Calculated properties

According to vdW-DF3-opt2, As replacing Ge in SrRu₂Ge₂ [I4/mmm, No. 139] (substitution level 1/10) has a substitution energy E_sub of -0.50 eV.

According to DFT (PBEsol), Fe substituting for Ru in Ru2Co [P-3m1] (1 in 18) (remark: doubtful) has a net spin magnetic moment per cell of 7.852 μ_B.